Computed values

Within LDA, PbSi₃CGe₃ (P3m1, No. 156) is found to have a density of states within about 0.2 eV of the Fermi level of 0.126 states/eV per atom.
FeNi₂Au (R3̄m, No. 166) ((0001) in-plane biaxial strain of -1.5%) was studied in r2SCAN, where its density of states within about 0.2 eV of the Fermi level equals 0.883 states/eV per atom, its mean Fermi velocity equals 3.806 10⁵ m/s, its spin polarisation near the Fermi level equals -68.53 % and its largest spin moment on one atom equals 3.075 μB.
Within r2SCAN, Y3PdIn5 (P-62m) (-1.5% uniaxial strain along [1-100]) is found to have a density of states within about 0.2 eV of the Fermi level of 0.284 states/eV per atom, an energy relative to the unstrained cell of 1.717 meV/atom and a uniaxial stress, positive in tension of -1.604 GPa.
Ir3Cu5 (P4mm) was studied in MS-PBEl, where its density of states within about 0.2 eV of the Fermi level equals 0.958 states/eV per atom.
Ti₅Rh₄Pt (P4/mmm, No. 123) was studied in PBEsol, where its density of states within about 0.2 eV of the Fermi level equals 1.150 states/eV per atom, its shear modulus (Hill average) equals 54.13 GPa, its Young's modulus (Hill average) equals 149.4 GPa, its elastic constant C11 equals 282.7 GPa, its elastic constant C12 equals 141.8 GPa and its elastic constant C13 equals 188.6 GPa.
Y₃PtCd₂ (P3̄m1, No. 164) was studied in TM, where its density of states within about 0.2 eV of the Fermi level equals 0.639 states/eV per atom.
Within r2SCAN+SOC, MnIrCoAl (P4/nmm, No. 129) (uniaxial strain ε = +2.4% along [001]) is found to have a density of states within about 0.2 eV of the Fermi level of 0.595 states/eV per atom, a largest spin moment on one atom of 3.367 μB and a largest orbital moment on one atom, in size of 0.034 μB.
ScAuSn₅ (P4/mmm, No. 123) was studied in HSE06 (remark: doubtful), where its density of states within about 0.2 eV of the Fermi level equals 0.421 states/eV per atom.
Ag₄SrCS (P6̄m2, No. 187) (constrained to the Na₄SrCS lattice) was studied in r2SCAN, where its density of states within about 0.2 eV of the Fermi level equals 0.270 states/eV per atom.
Within r2SCAN, Pb₂Cu₂CoO₂S₂ (I4/mmm, No. 139) (remark: doubtful: the cells may be in different spin or electronic states, so their differences needn't come from the stated change) is found to have a density of states within about 0.2 eV of the Fermi level of 0.320 states/eV per atom, a spin polarisation near the Fermi level of -52.29 % and a largest spin moment on one atom of 1.750 μB.
In3GaN3Sb (Amm2) was studied in r2SCAN, where its density of states within about 0.2 eV of the Fermi level equals 0.103 states/eV per atom, its shear modulus (Hill average) equals 34.75 GPa, its Young's modulus (Hill average) equals 92.43 GPa, its Poisson's ratio (Hill average) equals 0.330, its longitudinal speed of sound in a polycrystal equals 4.607 km/s and its transverse speed of sound in a polycrystal equals 2.322 km/s.
Within PBEsol, Pu₂SOH₂ (P4̄m2, No. 115) is found to have a density of states within about 0.2 eV of the Fermi level of 1.902 states/eV per atom, a spin polarisation near the Fermi level of 99.69 % and a largest spin moment on one atom of 4.235 μB.
Within HSE06, Sn₂LaPt (Cmcm, No. 63) is found to have a density of states within about 0.2 eV of the Fermi level of 0.148 states/eV per atom.
LuOs₂Ge₂ (I4/mmm, No. 139) was studied in PBEsol+SOC, where its density of states within about 0.2 eV of the Fermi level equals 0.669 states/eV per atom.
Within vdW-DF, SnHg4S2Te3 (I4mm) is found to have a density of states within about 0.2 eV of the Fermi level of 0.370 states/eV per atom.
NbRuFeIn (F4̄3m, No. 216) was studied in BEEF-vdW, where its density of states within about 0.2 eV of the Fermi level equals 0.260 states/eV per atom and its mean Fermi velocity equals 1.786 10⁵ m/s.